Calculated properties

With r2SCAN+rVV10, we obtain for a free-standing (101) film of 6 cation layers cut from tetragonal (P42/nmc) Hf0.5Zr0.5O2 (indexed on a 3.6 × 3.6 × 5.2 Å cell, Hf and Zr in alternate planes, bare, doped with 2 Dy for Hf and 1 O vacancy per 45 Å² cell, dopants in the middle layers) (remark: not checked against measurements; the doped film is only metastable) a mean change on doping in the bond vectors of cation layer 1, counted from the surface, mean of both faces of 0.20 Å, a mean change on doping in the bond vectors of cation layer 2, counted from the surface, mean of both faces of 0.28 Å and a mean change on doping in the bond vectors of cation layer 3, counted from the surface, mean of both faces of 0.22 Å. Calculations on N_O with added H near the a-SiO₂/a-InGaZnO₄ interface (1.3 Å from interface 1 on the amorphous InGaZnO₄ side) with HISS (remark: one site in one model; not checked against measurements) yield a binding energy with respect to atomic H (positive = exothermic binding), q = 0 → 0 of 4.70 eV and an Eb(H) at EF = EC of a-InGaZnO₄ (vs. free H atom, Eb > 0 means bound) of 3.98 eV. With r2SCAN+rVV10//rev-vdW-DF2, we obtain for the Al[CH3CH(CH2)CH3]2Cl adsorbate on the Al-terminated NiAl(100) slab (remark: the same calculation in rev-vdW-DF2 missed its lab check on binding energies) a ΔG of adsorption at 200 °C and a pressure of 10 Pa, harmonic adsorbate model of -1.02 eV, a ΔG of adsorption at 300 °C and a pressure of 10 Pa, harmonic adsorbate model of -0.73 eV and a ΔG of adsorption at 400 °C and a pressure of 10 Pa, harmonic adsorbate model of -0.44 eV. With DFT-PBEsol, we obtain for Ta at the Σ9 (114)[11̄0] symmetric tilt boundary in face-centred cubic Cu (0.92 solute atoms/nm²) (remark: the same calculation in r2SCAN missed its lab check; a lower structure may exist) a most negative segregation energy among the sites, from the most stable site in bulk Cu (negative = attractive) of -0.60 eV. With DFT-r2SCAN, we obtain for the recoil ejection of SiCl3 from the surface of initially bare Si(100), with buckled dimers (p(2×2)), then modified (added Cl: 13.5 per nm²) (kick along the outward normal to the group SiCl3 as a whole, which has 1 Si-Si bond to the surface and whose Si lies 1.88 Å below the highest atom, 1.18 nm² cell at 0 K) (remark: Bader's method divides the host's own bonds unreliably) a pre-kick Bader charge of the kicked Si of 2.17 e and an average net atomic charge (Bader) per Si atom bonded to it before the recoil is applied of 1.45 e. With PW6B95-D3(BJ)//ωB97X-D3(BJ), we obtain for the gas-phase protolysis Hf(CH3O)2(OH)2 + H2O → Hf(CH3O)(OH)3 + CH3OH (remark: the same calculation in ωB97M-V missed its lab check on activation energies; the saddle lies below the separated products) a singlet TS enthalpy relative to isolated reactants (T = 298 K) of -8.6 kJ/mol. With r2SCAN+rVV10, we obtain for the reaction AsH2C(CH3)3(g) + Cl* → AsHC(CH3)3* + HCl(g) (exchange with a surface group; the molecule's H atom bonds to the surface group's Cl atom, and the rest of the molecule stays on the surface) at a surface In atom on otherwise clean InAs(110) (a neighbouring As bears H, 1.57 nm² cell) a ΔZPE_ads before reaction of 0.01 eV and a zero-point energy correction to the reaction energy from the separated reactants to the separated products of -0.06 eV. With DD-r2SCAN, we obtain for nitrogen replacing oxygen (N_{O}) in anatase TiO₂ in #141 (N↑ − N↓ equivalent to 1 μB at q = +2 and 0 μB at q = +1, higher-lying local minimum at q = +1) (remark: one charge is never the lowest (negative U); it has rearranged away from the named sites; a lower electronic state was found; one vibration describes it poorly; such values missed their lab check) a mean number of phonons emitted (Huang–Rhys factor) on relaxing in charge state +2 from the charge +1 geometry of 56, a ħω_eff, charge state q = +2, along the +2/+1 configuration coordinate of 22 meV, a mean number of phonons emitted (Huang–Rhys factor) on relaxing in charge state +1 from the charge +2 geometry of 32 and a ħω_eff, charge state q = +1, along the +2/+1 configuration coordinate of 36 meV. With optB86b-vdW on r2SCAN geometries, we obtain for vacancy-assisted tantalum migration in Ni-Al compound Ni₂Al₃ in #164 (substitutional on the Al site, paired with V_Al) (remark: not checked against measurements) a solute–vacancy binding energy (positive = attractive) of 0.27 eV. Calculations on Nb diffusion within the Σ5 symmetric tilt grain boundary with (210) boundary plane and [001] tilt axis in fcc Ir with DFT-PBEsol (remark: the same calculation in r2SCAN missed its lab check) yield a segregation energy, E_seg, with respect to the most stable bulk site in Ir (negative for attraction) of -0.27 eV. Calculations on the complex formed by zinc replacing indium and zinc replacing indium (Zn_{In}–Zn_{In}) in bixbyite In₂O₃ in #206 (charge -1, spin 1/2, on the In site with 6 O at a mean 2.18 Å and the In site with 6 O at a mean 2.19 Å, about C1 symmetry, nucleus: In with 6 O at 2.14 to 2.25 Å, 2.25 Å from the atom with the most spin) with DFT-HSE06 (remark: this charge is never the stable one; the isotropic part lacks core polarization) yield a ¹¹⁵In hyperfine A-tensor eigenvalue with the smallest absolute value of -182 MHz, a principal ¹¹⁵In hyperfine coupling constant of intermediate magnitude of -185 MHz and a largest-magnitude principal value of the ¹¹⁵In hyperfine tensor of -195 MHz. Calculations on the complex formed by aluminum replacing hafnium and indium replacing hafnium (Al_{Hf}–In_{Hf}) in monoclinic HfO₂ (charge -1, spin 1/2, about C1 symmetry, nucleus: Al with 6 O at 1.84 to 2.18 Å, part of the defect, 1.87 Å from the atom with the most spin) with PBEsol on HSE06 geometries (remark: this charge is never the stable one; the isotropic part lacks core polarization) yield an isotropic ²⁷Al HFCC of -12.7 MHz and a ²⁷Al dipolar hyperfine coupling b (A∥ = a_iso + 2b) of 0.85 MHz. Calculations on the gas-phase dissociative electron attachment e⁻ + LaH(OiPr)2 → LaH(OiPr)⁻ + OiPr with r2SCAN-D4//ωB97X-D3(BJ) (remark: not checked against measurements) yield an Eth (thermochemical, 0 K) of 4.13 eV. With HSE06 on r2SCAN geometries, we obtain for a Zn atom (bonded to 4 O; 3.63 Å from the defect) at interstitial H (charge -1; as H on metal; nearest metals In at 1.8 Å, In at 2.0 Å, Zn at 2.5 Å, Zn at 2.7 Å and In at 2.9 Å) in amorphous indium gallium zinc oxide with an atomic ratio of In:Ga:Zn = 5:1:3 (remark: such values missed their lab check; a learned potential made the glass; usually not the lowest form at this charge) a nuclear quadrupole coupling constant C_Q of ⁶⁷Zn of 21.7 MHz. With rev-vdW-DF2, we obtain for the band of the skeletal bend at CH bonded to two C, Pt and Ru (the lower in wavenumber of 2 such; one mode per cell) at the reacting site after the step Pt(MeCp)Me3 → C9H15Pt* + H* (Pt(MeCp)Me3 dissociates at a C-H bond of the ring's methyl) on clean (0001) surface of ruthenium (1.0 nm² per periodic cell) (remark: not checked against measurements; the product may have lower forms) an IR intensity per cell from the dynamic dipole normal to the surface of 0.0 km/mol. With G0W0@ωB97X-D3(BJ)//ωB97X-D3(BJ), we obtain for gaseous Ir(hfac)(CO) (name: carbonyl(hexafluoroacetylacetonato)iridium) (remark: not checked against measurements) a binding energy of occupied level 7 counted down from the HOMO, degenerate levels counted once of 13.3 eV, a binding energy of occupied level 8 counted down from the HOMO, degenerate levels counted once of 15.2 eV, a binding energy of occupied level 9 counted down from the HOMO, degenerate levels counted once of 15.3 eV, a binding energy of occupied level 10 counted down from the HOMO, degenerate levels counted once of 15.6 eV, a binding energy of occupied level 11 counted down from the HOMO, degenerate levels counted once of 15.8 eV and a binding energy of occupied level 12 counted down from the HOMO, degenerate levels counted once of 16.0 eV. With DFT-r2SCAN, we obtain for the complex formed by yttrium replacing aluminum and an oxygen vacancy (Y_{Al}–V_{O}) in alpha-Al₂O₃ (net magnetization 1 μB (q = +3), 0 μB (q = +2)) (remark: one charge would lose its carrier to a band; such energies were too low in their lab check) a vertical transition energy for radiative electron capture, initial charge state +3 of 6.25 eV and an E_opt (vertical), hole photoionization to the valence band from charge +3 of 0.90 eV. With r2SCAN+rVV10, we obtain for the etch step (*Ge)2(*GeH)GeCl + HCl(g) → (*Ge)(*GeH)GeCl2 + *GeH (HCl breaking the Ge-Ge back bond) on (2×1) Ge(100) with one hydrogen atom chemisorbed on each atom of the surface dimers (A_cell = 1.28 nm²) a Ge-Cl distance at the transition state (a bond that the reaction forms) of 3.05 Å, a Ge-H distance at the transition state (a bond that the reaction forms) of 1.74 Å, a scissile Cl–H bond length in the transition structure of 1.94 Å, a scissile Ge–Ge bond length in the transition-state geometry of 2.93 Å and a ν_imag(TS) (lower bound) of 411 cm^-1. With DFT-r2SCAN, we obtain for cadmium telluride (CdTe) in #216 ([100] compression with full transverse and shear relaxation) (remark: past the first instability in r2SCAN) a lowest phonon frequency at 30% compressive strain (small-supercell wavevectors, translational modes excluded, negative if imaginary) of -0.26 THz. Calculations on gaseous Nb(NMe2)4 (name: tetrakis(dimethylamido)niobium) with G0W0@ωB97X-D3(BJ)//ωB97X-D3(BJ) (remark: not checked against measurements) yield a binding energy of occupied level 1 counted down from the HOMO, degenerate levels counted once of 5.8 eV, a binding energy of occupied level 2 counted down from the HOMO, degenerate levels counted once of 7.7 eV, a binding energy of occupied level 3 counted down from the HOMO, degenerate levels counted once of 8.0 eV, a binding energy of occupied level 4 counted down from the HOMO, degenerate levels counted once of 9.1 eV, a binding energy of occupied level 5 counted down from the HOMO, degenerate levels counted once of 10.9 eV and a binding energy of occupied level 6 counted down from the HOMO, degenerate levels counted once of 11.4 eV. With a mean-field microkinetic model on optB88-vdW//rev-vdW-DF2 (worse than guessing on published processes), we obtain for thermal ALD of MoSi2 on Si-terminated hexagonal MoSi2(10-11) from MoOCl4, then Si3H8 (doses: 10 Pa for 2 s then 100 Pa for 10 s, with 5 s purges) (remark: this model missed its lab check; some by-products' volatility is assumed; saturation is unsure, as dense layers rebuild the surface; no growth of MoSi2, with solid SiO2 favoured; that may be false, as this functional puts deposition too far uphill; the amount may depend on the film's assumed reach) a net Mo GPC at 200 °C of 0.00 atoms/nm² and a net Si GPC at 200 °C of 0.00 atoms/nm². With LC-ωPBE-D3(BJ)/SMD//B3LYP-D4, we obtain for the aqueous oxidation of the Si-H bond of SiH2(GeH3)-H (a cluster model of SiGe) by H2O2 with HCl (3 further explicit waters, etchant at 1 mol/L, its parts already together, one-step oxidation) (remark: this method missed its lab check) a Gibbs free energy barrier at 25 °C (largest rise from the reactants or any preceding minimum) of 164.4 kJ/mol and a log10 of the Eyring rate constant per bond (s⁻¹) at 25 °C and 1 M preassociated etchant of -16.0. Calculations on an O atom (bonded to 1 In, 2 Ga and 1 Zn; 3.10 Å from the defect) at interstitial H (charge -1; as H on metal; nearest metals Zn at 1.6 Å, Ga at 1.7 Å, Ga at 3.5 Å, In at 3.5 Å and In at 3.6 Å) in amorphous indium gallium zinc oxide with an atomic ratio of In:Ga:Zn = 1:1:2 with LAK on r2SCAN geometries (remark: such values missed their lab check; a learned potential made the glass; usually not the lowest form at this charge) yield an oxygen-17 quadrupolar coupling C_Q of 3.55 MHz. With ωB97X-D3(BJ), we obtain for the product complex formed when Sn(N(CH₃)₂)4 is protonolyzed by HCOOH in the gas phase to Sn(N(CH₃)₂)3(HCOO) and HN(CH₃)₂ (calculated as a singlet) an entropy with respect to the infinitely separated reactants (298 K, 1 bar) of -181.7 J/(mol K) and a Σq_Hirshfeld (atoms of reactant 1) of 0.13 e. With r2SCAN on HSE06 geometries, we obtain for the complex formed by boron replacing silicon and phosphorus replacing silicon (B_{Si}–P_{Si}) in sinoite (Si₂N₂O) (charge +1, spin 1/2, about C1 symmetry, nucleus: B with 1 O at 1.43 Å and 3 N at 1.54 to 1.66 Å, part of the defect, 1.66 Å from the atom with the most spin) (remark: not fully relaxed) a CQ(¹¹B) of -1.00 MHz and an integrated spin magnetization in the atom's Voronoi volume of -0.014 electrons. Calculations on the second transition state in the aqueous oxidation of the Si-Si bond of Si(OH)3-Si(SiH3)(GeH3)2 (a cluster model of SiGe) by peracetic acid (3 further explicit waters, etchant at 1 mol/L, multistep oxidation; at this point: H transfer) with ωB97M-V/SMD//B3LYP-D4 yield a Si-Si Wiberg bond order (bond to the leaving group) of 0.81, an intrinsic atomic orbital (IAO) charge on the Si center of 1.54 e and an intrinsic atomic orbital (IAO) charge of the departing silicon of -0.16 e. With DFT-HSE06, we obtain for cobalt replacing lanthanum (Co_{La}) in hexagonal La₂O₃ in #164 (charge -1, spin 3/2, about C3v symmetry, nucleus: La with 7 O at 2.33 to 2.81 Å, 3.3 Å from the atom with the most spin, mean of 3 alike) an integrated spin magnetization in the atom's Voronoi volume of 0.000 electrons. With PW6B95-D3(BJ)//ωB97X-D3(BJ), we obtain for an intermediate of the gas-phase silylation Rh(hfac)(CO)2 + SiHCl3 → Rh(SiCl3)(CO)2 + Hhfac (singlet, whose only reacting bonds are the old Rh-O and the new Rh-Si; Hhfac: hexafluoroacetylacetone (enol), hfac: hexafluoroacetylacetonate) (remark: not checked against measurements) a ΔH_298 with respect to the isolated reactants of 4.8 kJ/mol. Calculations on the complex formed by silicon replacing gallium and a gallium vacancy (Si_{Ga}–V_{Ga}) in zinc blende GaP in #216 (charge state 0, Cs symmetry) with DFT-r2SCAN (remark: the ground state's spin is unsure) yield a ⟨d(Si–P)⟩ (defect Si, 4 neighbors, 64-site cell, 1 k-point) of 2.286 Å and a net spin magnetic moment of 2 Bohr magnetons. Calculations on amorphous indium gallium zinc oxide with an atomic ratio of In:Ga:Zn = 2:1:3 (pristine, quenched model 7) with LAK ΔSCF on r2SCAN geometries (remark: such values missed their lab check; a learned potential made the glass) yield a change in mean BE(O 1s) − mean BE(In 3d) vs. crystalline In₂O₃ of 0.03 eV, a change in the site-averaged binding-energy spacing ΔEB(O 1s − Ga 2p) on going from crystalline β-Ga₂O₃ to the sample of -0.21 eV and a change in mean BE(O 1s) − mean BE(Zn 2p) vs. crystalline ZnO of -0.30 eV. Calculations on an In atom (bonded to 6 O; 2.83 Å from the defect) at interstitial H (charge +1; as a hydroxyl; nearest metals Ga at 2.4 Å, Ga at 2.6 Å, In at 2.8 Å, In at 3.1 Å and Zn at 3.3 Å) in amorphous InGaZnO4 of low density (5.24 g/cm³) with HSE06 on r2SCAN geometries (remark: such values missed their lab check, which had only other elements; a learned potential made the glass; includes a lasting rearrangement of the glass) yield a C_Q (e²qQ/h) of ¹¹⁵In of 281 MHz. Calculations on the gas-phase addition pathway from Ta((CH₃)₃CN)(N(CH₃)₂)3 + Si₂H₆ to Ta(SiH₃NC(CH₃)₃)(N(CH₃)₂)3(SiH₃) with ωB97X-D3(BJ) yield a Hirshfeld charge of Ta in the first reactant of 0.67 e, a bond length r(Si–Si) for the reacting bond of reactant 2 of 2.33 Å, a Mayer bond order for the Si-Si bond of the second reactant that undergoes reaction of 0.95 and a reaction-site Si charge in the second reactant from Hirshfeld population analysis of 0.2 e.